Crystal, Space group, Method, Remark, Result
Li3AlF6, Pna21, r²SCAN, signs depend on the cell's orientation, electrons' part of the Pockels coefficient (r23) -0.02 pm/V; electrons' part of the Pockels coefficient (r42) -0.02 pm/V; electrons' part of the Pockels coefficient (r33) 0.00 pm/V; electrons' part of the Pockels coefficient (r13) 0.00 pm/V; electrons' part of the Pockels coefficient (r51) 0.00 pm/V
In4Sn3O12, P1, r²SCAN, signs depend on the cell's orientation, electrons' part of the Pockels coefficient (r33) -0.11 pm/V; electrons' part of the Pockels coefficient (r22) -0.28 pm/V; electrons' part of the Pockels coefficient (r32) 0.03 pm/V; electrons' part of the Pockels coefficient (r43) 0.03 pm/V; electrons' part of the Pockels coefficient (r23) 0.03 pm/V; electrons' part of the Pockels coefficient (r13) -0.04 pm/V
minyulite (KAl2(PO4)2(OH)·4H2O), -, r2SCAN and r2SCAN+rVV10, signs depend on the cell's orientation, electrons' part of the Pockels coefficient (r42) -0.36 pm/V; electrons' part of the Pockels coefficient (r51) -0.23 pm/V; electrons' part of the Pockels coefficient (r23) -0.36 pm/V; electrons' part of the Pockels coefficient (r13) -0.23 pm/V; electrons' part of the Pockels coefficient (r33) 0.06 pm/V
MgZn7O8, Cm, r²SCAN, signs depend on the cell's orientation, electrons' part of the Pockels coefficient (r11) 3.64 pm/V; electrons' part of the Pockels coefficient (r21) -1.44 pm/V; electrons' part of the Pockels coefficient (r31) -1.42 pm/V; electrons' part of the Pockels coefficient (r62) -1.42 pm/V; electrons' part of the Pockels coefficient (r53) -1.40 pm/V; electrons' part of the Pockels coefficient (r42) -0.24 pm/V
Ca3P4, Fdd2, r²SCAN, signs depend on the cell's orientation, electrons' part of the Pockels coefficient (r51) -0.67 pm/V; electrons' part of the Pockels coefficient (r33) -0.11 pm/V; electrons' part of the Pockels coefficient (r13) -0.51 pm/V; electrons' part of the Pockels coefficient (r23) 1.50 pm/V; electrons' part of the Pockels coefficient (r42) 1.60 pm/V
Ba3Sn2, P43212, r²SCAN, signs depend on the cell's orientation, electrons' part of the Pockels coefficient (r41) 0.00 pm/V
γ-In2Se3, -, r2SCAN and r2SCAN+rVV10, signs depend on the cell's orientation, electrons' part of the Pockels coefficient (r33) 1.85 pm/V; electrons' part of the Pockels coefficient (r13) -0.54 pm/V; electrons' part of the Pockels coefficient (r51) -0.55 pm/V; electrons' part of the Pockels coefficient (r41) 0.00 pm/V
SrGeS2, Pm, r²SCAN, signs depend on the cell's orientation, electrons' part of the Pockels coefficient (r62) 12.5 pm/V; electrons' part of the Pockels coefficient (r11) 4.19 pm/V; electrons' part of the Pockels coefficient (r42) 3.09 pm/V; electrons' part of the Pockels coefficient (r21) 8.87 pm/V; electrons' part of the Pockels coefficient (r31) -1.26 pm/V; electrons' part of the Pockels coefficient (r51) 1.37 pm/V
BaGa12O19, P63mc, r²SCAN, signs depend on the cell's orientation, electrons' part of the Pockels coefficient (r33) 0.06 pm/V; electrons' part of the Pockels coefficient (r13) -0.01 pm/V; electrons' part of the Pockels coefficient (r51) -0.01 pm/V
Sr(OH)2·H2O, Pmc21, r2SCAN and r2SCAN+rVV10, signs depend on the cell's orientation, electrons' part of the Pockels coefficient (r42) -0.25 pm/V; electrons' part of the Pockels coefficient (r51) -0.14 pm/V; electrons' part of the Pockels coefficient (r13) -0.14 pm/V; electrons' part of the Pockels coefficient (r23) -0.25 pm/V; electrons' part of the Pockels coefficient (r33) -0.05 pm/V
SrTiTeO6, P312, r²SCAN, signs depend on the cell's orientation, electrons' part of the Pockels coefficient (r22) -0.85 pm/V; electrons' part of the Pockels coefficient (r41) 0.00 pm/V
InGa3N4, Cm, r²SCAN, signs depend on the cell's orientation, electrons' part of the Pockels coefficient (r23) -0.52 pm/V; electrons' part of the Pockels coefficient (r51) -0.14 pm/V; electrons' part of the Pockels coefficient (r13) -0.14 pm/V; electrons' part of the Pockels coefficient (r21) 0.18 pm/V; electrons' part of the Pockels coefficient (r42) -0.51 pm/V; electrons' part of the Pockels coefficient (r33) 0.11 pm/V